Simulation summary

Within GGA-PBE, the (11-20) face of sudburyite (palladium antimonide) (12.3 Å film) is found to have a density of states within about 0.2 eV of the Fermi level of 0.520 states/eV per atom. A two-dimensional (2D) nanosheet of TiSSe in P6_3mc, No. 186 (2 layers) was studied in PBE+D3(BJ), where its density of states within about 0.2 eV of the Fermi level equals 0.257 states/eV per atom. the AuGa (001) surface in Pnma, No. 62 (12.9 Å film) was studied in optB88-vdW, where its density of states within about 0.2 eV of the Fermi level equals 0.315 states/eV per atom. Within GGA-PBEsol, the RuNiGaAl (110) surface in P4mm, No. 99 (6.3 Å film) is found to have a density of states within about 0.2 eV of the Fermi level of 0.545 states/eV per atom. Within GGA-PBE, the MnP-type platinum monogermanide (100) surface in Pnma, No. 62 (11.7 Å film) is found to have a density of states within about 0.2 eV of the Fermi level of 0.340 states/eV per atom. A (111)-cut slab of AlCu3 (about 8 Å thick) was studied in GGA-PBE (remark: doubtful), where its density of states within about 0.2 eV of the Fermi level equals 0.385 states/eV per atom. the RuRhAl2 (110) surface in P4/mmm, No. 123 (10.5 Å film) was studied in DFT-LDA, where its density of states within about 0.2 eV of the Fermi level equals 0.607 states/eV per atom. Within GGA-PBE, the (100) surface of eta2-AlCu in C2/m (11.0 Å film) is found to have a density of states within about 0.2 eV of the Fermi level of 0.336 states/eV per atom.